Simulation summary

hexagonal Mg14NbGa in P-6m2, No. 187 was studied in r²SCAN, where its D(E) averaged from about 0.4 eV below to about 0.4 eV above E_F equals 0.431 states/eV per atom.
Within r²SCAN, neutral antisite Pt on the Pd sublattice in tetragonal PtPdSi in P4/nmm, No. 129 (calculated in a cell of 24 atoms) is found to have a D(E) averaged from about 0.4 eV below to about 0.4 eV above E_F of 0.199 states/eV per atom.
A Pt-for-Ag substitution in rhombohedral Ba4Ag2Ga in R-3m, No. 166 (1 out of 8) was studied in r2SCAN+SOC, where its D(E) averaged from about 0.4 eV below to about 0.4 eV above E_F equals 0.752 states/eV per atom.
Within r²SCAN, neutral antisite Au on the Si sublattice in tetragonal Au5SiSb in P4/mmm, No. 123 (calculated in a cell of 28 atoms) is found to have a D(E) averaged from about 0.4 eV below to about 0.4 eV above E_F of 0.284 states/eV per atom.
Within MS1, Co substituting for Ni in NiHfP2 in P4/nmm (1 in 8) is found to have a D(E) averaged from about 0.4 eV below to about 0.4 eV above E_F of 0.351 states/eV per atom, a spin polarization near the Fermi level of -13.65 %, a total magnetization of the cell of 2.146 μ_B and a maximum spin magnetic moment on a single atom of 1.290 μ_B.
orthorhombic MoRhP in Pnma, No. 62 was studied in r2SCAN+SOC, where its D(E) averaged from about 0.4 eV below to about 0.4 eV above E_F equals 0.426 states/eV per atom.
triclinic HfTaSe4 in P-1, No. 2 was studied in mBEEF, where its D(E) averaged from about 0.4 eV below to about 0.4 eV above E_F equals 0.371 states/eV per atom.
Within optPBE-vdW, trigonal Ba2SrAg6 in P-31m, No. 162 is found to have a D(E) averaged from about 0.4 eV below to about 0.4 eV above E_F of 0.406 states/eV per atom.
Within r²SCAN, orthorhombic Ir5Al in Cmmm, No. 65 is found to have a D(E) averaged from about 0.4 eV below to about 0.4 eV above E_F of 0.810 states/eV per atom.
Within r²SCAN, a neutral Co-on-Cu antisite in CoCuO3 in R-3 (40-atom cell) (remark: doubtful) is found to have a D(E) averaged from about 0.4 eV below to about 0.4 eV above E_F of 0.364 states/eV per atom, a spin polarization near the Fermi level of -45.28 % and a total magnetization of the cell of 14 μ_B.
C15 PuPt2 was studied in WC, where its D(E) averaged from about 0.4 eV below to about 0.4 eV above E_F equals 2.228 states/eV per atom, its spin polarization near the Fermi level equals 79.48 % and its maximum spin magnetic moment on a single atom equals 4.916 μ_B.
rhombohedral Ta6Ru7 in R-3m, No. 166 was studied in r²SCAN, where its D(E) averaged from about 0.4 eV below to about 0.4 eV above E_F equals 1.099 states/eV per atom.